DFT results

Crystal & Space group & Case & Theory & Remark & Result \\
\hline
C14H4S12 & P-1 & - & rVV10 & doubtful & harmonic mean of the directional hole effective masses 1.408 m_e \\
Ta$_2$MoO$_8$ & Cmm2 & - & r2SCAN meta-GGA & - & harmonic mean of the directional hole effective masses 2.373 m_e \\
C$_{16}$H$_{11}$IO & P1 & at 1 GPa & GLLB-SC & doubtful & harmonic mean of the directional hole effective masses 2.727 m_e \\
ZnNbVO$_6$ & Cm & +2% uniaxial strain along [100], other dimensions held & DFT (PBEsol) & - & harmonic mean of the directional hole effective masses 1.685 m_e; strain energy 2.238 meV/atom; axial stress under uniaxial loading (tensile positive) 3.442 GPa \\